First-principles data

According to DFT (PBEsol), Te on the S site in Cu2ZnAsS4 (space group I-42m) (1 in 16) has a substitution energy of 0.81 eV.

At the AM05 level, Si on the Al site in Ti4Al3 (space group Cmmm) (1 in 12) (remark: doubtful: it includes the strain energy of another functional's geometry) shows a substitution energy of -0.79 eV.